Calculated properties

With transition-state theory on r²SCAN+rVV10 with PBEsol's prefactor, we obtain for a single Cu adatom on Cu(100) with Ru in a quarter of its top layer (remark: not checked against measurements; the slab's magnetism may be an artefact; the added element's arrangement is assumed; the prefactor is assumed, and may be tenfold off) a k$_{ex}$ per path, adatom ↔ surface atom (T = 25 °C) of 0.078 s⁻¹, a k$_{ex}$ per path, adatom ↔ surface atom (T = 100 °C) of 43 s⁻¹, a k$_{ex}$ per path, adatom ↔ surface atom (T = 250 °C) of 58000 s⁻¹ and a k$_{ex}$ per path, adatom ↔ surface atom (T = 400 °C) of 3.1e+06 s⁻¹. With transition-state theory on r²SCAN+rVV10, we obtain for a single W adatom on W(100) (remark: this method missed its lab check on barriers; probably depends on the cell's size; the slab's magnetism may be an artefact; the prefactor is assumed, and may be tenfold off) a k$_{ex}$ per path, adatom ↔ surface atom (T = 25 °C) of 1.3e-25 s⁻¹, a k$_{ex}$ per path, adatom ↔ surface atom (T = 100 °C) of 4.1e-18 s⁻¹, a k$_{ex}$ per path, adatom ↔ surface atom (T = 250 °C) of 1.4e-09 s⁻¹ and a k$_{ex}$ per path, adatom ↔ surface atom (T = 400 °C) of 7.9e-05 s⁻¹.